Computed values

DFT (r2SCAN) run on hexagonal Co10YCa in P6/mmm, no. 191 finished: atomic volume = 13.9 Å^3/atom